Crystal, Symmetry, System, Method, Remark, E_surf [J/m^2]
YCuBi2(100), No. 129, 9.0 Å thick film, DFT (LDA), doubtful: it includes the strain energy of another functional's geometry, 0.85
TiNb2Ge2(100), No. 127, 10.1 Å thick film, DFT-PBEsol, -, 2.63
Y2ZrIr3(10-10), No. 194, 14.6 Å thick film, r²SCAN+SOC, doubtful: it includes the strain energy of another functional's geometry, 1.86
EuCuOSe(100), No. 129, 3.9 Å thick film, PET-OMat-S (machine-learned potential), -, 0.45
CaCo2Si2(100), No. 139, 11.5 Å thick film, HSEsol, doubtful: it includes the strain energy of another functional's geometry, 2.21
BaSrZnP2(010), No. 36, 8.3 Å thick film, DFT-PBEsol, -, 0.71
Ta2SnO6(010), No. 12, 5.8 Å thick film, DFT-r2SCAN, -, 0.86
SrCa2Ga2(100), No. 139, 14.5 Å thick film, DFT (LDA), doubtful: it includes the strain energy of another functional's geometry, 0.60
Co3Pt5(110), No. 123, 9.5 Å thick film, MEAM (force field), -, 2.32
Fe6Ge2P, P-62m, "(10-10) surface, 10.9 Å film", MACE-MPA-0 (machine-learned potential), -, 1.59
MnFeAs, F-43m, "(110) surface, 7.7 Å film", DFT-r2SCAN, doubtful, 1.30
MoPt2Si2Ge, Pmc21, "(010) surface, 9.3 Å film", r²SCAN+D3(BJ)-ATM+SOC, doubtful: it includes the strain energy of another functional's geometry, 2.80